Calculated properties

Within DFT-PBEsol, Mg4SbPN6 (Cm) is found to have a formation energy of -0.71 eV/atom.

AlGa2Sb3 (C222) was studied in DFT-r2SCAN, where its formation energy equals -0.24 eV/atom.

AgTe2Y (R3m) was studied in RPA@r²SCAN, where its formation energy equals -0.81 eV/atom.

Al4Bi3Ga2P3 (P-4m2) was studied in DFT (LDA), where its formation energy equals -0.17 eV/atom.

Within DFT-r2SCAN, InO2Y (P63/mmc) is found to have a formation energy of -1.83 eV/atom.

SrAg2S2 (I4/mmm) was studied in PET-OMAD-S+D3(BJ) (machine-learned potential), where its formation energy equals -0.93 eV/atom.

MgMn3Se3Te (P3m1) was studied in DFT-r2SCAN (remark: not the ground state), where its formation energy equals -0.94 eV/atom.

Ga2Mn6Si3Sn (Cmmm) was studied in DFT-HSE06 (remark: doubtful: it relaxed to a cell whose proportions differ from the given one's by over 8%), where its formation energy equals 0.04 eV/atom.

MgPt2Sn (I4/mmm) was studied in MACE-MPA-0 (machine-learned potential) (remark: doubtful: it relaxed to a cell whose proportions differ from the given one's by over 8%), where its formation energy equals -0.63 eV/atom.

AlLiTe2 (P3m1) was studied in DFT-r2SCAN, where its formation energy equals -0.71 eV/atom.

GeSb3 (R-3m) was studied in DFT-r2SCAN, where its formation energy equals 0.11 eV/atom.

HfNbN2 (P-6m2) (3 + 3 superlattice) was studied in DFT-HSE06 (remark: doubtful: it includes the strain energy of another functional's geometry), where its formation energy equals -1.46 eV/atom.